Computed values

An In atom (bonded to 4 O; to 5 O without the defect; 2.55 Å from the defect) at an O vacancy holding one H (charge +1; as H on metal; the missing O was bonded to 3 In and 1 Ga; nearest metals Ga at 1.9 Å, In at 2.3 Å, In at 2.4 Å, In at 2.5 Å and In at 3.0 Å) in amorphous InGaZnO₄ with a low mass density of 5.53 g cm⁻³ was studied in r2SCAN (remark: such values missed their lab check, which had only other elements; a learned potential made the glass), where its indium-115 quadrupolar coupling C_Q equals -260 MHz and its electric field gradient asymmetry parameter equals 0.52.
CHCHCHCHCCHC* → CCHCHCHCCHC* + H* on Ir(111) was studied in rev-vdW-DF2, where its length of the breaking C-H bond in the transition state equals 1.43 angstrom, its abs(ν_imag) at the TS, rigid slab equals 723 cm⁻¹, its net Bader charge of the adsorbate at the transition state equals -0.80 e and its zero-point energy contribution to the forward activation barrier equals -0.12 eV.